Computed values

We ran r²SCAN+rVV10//rev-vdW-DF2 on solid W(C2HF2N)(CO)5 (C2HF2N has SMILES [C-]#[N+]C(F)F) (hypothetical molecular crystal, P-1, primitive cell containing 2 f.u., structure prototype: the Cr analog) (remark: the same calculation in rev-vdW-DF2 missed its lab check on differences between like compounds; melting and decomposition are ignored; a very soft mode may overstate the entropy and pressure) and found that its log10 of the vapor pressure in Pa (-50 °C) is -5.5, its log10 of the vapor pressure in Pa (0 °C) is -1.0, its log10 of the vapor pressure in Pa (25 °C) is 0.7, its log10 of the vapor pressure in Pa (50 °C) is 2.1 and its sublimation temperature at a vapor pressure of 1 Torr is 323 K.
We ran r²SCAN+rVV10//rev-vdW-DF2 on solid Co(C8H12)(C9H7) (C8H12 has SMILES CC1=C(C)C(C)=C1C, C9H7 has SMILES c1cc[c-]2cccc2c1) (molecular crystal, P21, Z = 2 (primitive cell)) (remark: the same calculation in rev-vdW-DF2 missed its lab check on differences between like compounds; melting and decomposition are ignored; a very soft mode may overstate the entropy and pressure) and found that its log10 of the vapor pressure in Pa (25 °C) is -1.6, its log10 of the vapor pressure in Pa (75 °C) is 1.0, its log10 of the vapor pressure in Pa (125 °C) is 2.9 and its sublimation temperature at a vapor pressure of 1 Torr is 376 K.
When solid C3H9B (SMILES CB(C)C) (C2/c phase, molecular solid, 4 formula units in each primitive cell) is calculated with r²SCAN-D4//rev-vdW-DF2 (remark: the same calculation in rev-vdW-DF2 missed its lab check on differences between like compounds; melting and decomposition are ignored; the volume may be wrong, to judge by measurements), the log10 of the vapor pressure in Pa (-175 °C) is -2.3, the log10 of the vapor pressure in Pa (-125 °C) is 3.1, the log10 of the vapor pressure in Pa (-75 °C) is 5.8, the log10 of the vapor pressure in Pa (25 °C) is 8.3 and the sublimation temperature at a vapor pressure of 1 Torr is 135 K.
We ran PBE0-D4//rev-vdW-DF2 on solid C2H4Cl6Ge2 (SMILES [Cl][Ge]([Cl])([Cl])[CH2][CH2][Ge]([Cl])([Cl])[Cl]) (molecular crystal, space group P21/c, 2 formula units per primitive cell, hypothetical packing copied from the Si analogue) (remark: the same calculation in rev-vdW-DF2 missed its lab check on differences between like compounds; melting and decomposition are ignored) and found that its log10 of the vapor pressure in Pa (0 °C) is -1.0, its log10 of the vapor pressure in Pa (25 °C) is 0.4, its log10 of the vapor pressure in Pa (50 °C) is 1.6, its log10 of the vapor pressure in Pa (100 °C) is 3.5 and its sublimation temperature at a vapor pressure of 1 Torr is 336 K.
We ran r²SCAN+rVV10//rev-vdW-DF2 on solid C8H12GeO8 (SMILES CC(=O)[O][Ge]([O]C(C)=O)([O]C(C)=O)[O]C(C)=O) (molecular crystal, space group P-421c, 2 formula units per primitive cell, hypothetical packing copied from the Si analogue) (remark: the same calculation in rev-vdW-DF2 missed its lab check on differences between like compounds; melting and decomposition are ignored) and found that its log10 of the vapor pressure in Pa (25 °C) is -4.3, its log10 of the vapor pressure in Pa (100 °C) is -0.2, its log10 of the vapor pressure in Pa (150 °C) is 1.7, its log10 of the vapor pressure in Pa (200 °C) is 3.2 and its sublimation temperature at a vapor pressure of 1 Torr is 437 K.
When solid W(C4H6)3 (C4H6 has SMILES C=CC=C) (ordered P63/m representation of a disordered molecular crystal, 2-formula-unit primitive cell, hypothetically packed as in the analogous Mo compound) is calculated with rev-vdW-DF2 (remark: this method missed its lab check on differences between like compounds; melting and decomposition are ignored; this method overstates metal-organics' vapor pressures, on average over tenfold; this functional's sublimation energies depend on the pseudopotentials), the log10 of the vapor pressure in Pa (25 °C) is -1.5, the log10 of the vapor pressure in Pa (75 °C) is 0.8, the log10 of the vapor pressure in Pa (125 °C) is 2.5, the log10 of the vapor pressure in Pa (175 °C) is 3.8 and the sublimation temperature at a vapor pressure of 1 Torr is 387 K.
We ran rev-vdW-DF2 on solid Al(C9H11F6N2O)(Me)2 (C9H11F6N2O has SMILES CN(C)CCN=C(C=C([O-])C(F)(F)F)C(F)(F)F) (ordered P21/c representation of a disordered molecular crystal, 4-formula-unit primitive cell, hypothetically packed as in the analogous In compound) (remark: this method missed its lab check on differences between like compounds; melting and decomposition are ignored; this method overstates metal-organics' vapor pressures, on average over tenfold; this functional's sublimation energies depend on the pseudopotentials) and found that its log10 of the vapor pressure in Pa (25 °C) is -0.9, its log10 of the vapor pressure in Pa (75 °C) is 1.7, its log10 of the vapor pressure in Pa (125 °C) is 3.6 and its sublimation temperature at a vapor pressure of 1 Torr is 358 K.
We ran rev-vdW-DF2 on Zr(NO3)4 as a crystalline solid (hypothetical molecular crystal, P21/c, primitive cell containing 4 f.u., structure prototype: the Ti analog) (remark: this method missed its lab check on differences between like compounds; melting and decomposition are ignored; this functional's sublimation energies depend on the pseudopotentials) and found that its log10 of the vapor pressure in Pa (-25 °C) is -0.3, its log10 of the vapor pressure in Pa (25 °C) is 2.5, its log10 of the vapor pressure in Pa (75 °C) is 4.4 and its sublimation temperature at a vapor pressure of 1 Torr is 291 K.